First-principles data

grain boundary diffusion of Ni along the Σ5 (210)[001] symmetric tilt grain boundary in fcc Al was studied in RPBE (remark: the same calculation in r2SCAN missed its lab check), where its energy of Ni in the substitutional position above its ground-state configuration there equals 0.25 eV, its energy of the Ni_Al–v_Al pair above the most favourable Ni configuration there equals 0.48 eV and its energy penalty for Ni as an interstitial or interstitialcy relative to its most stable state there equals 0.00 eV.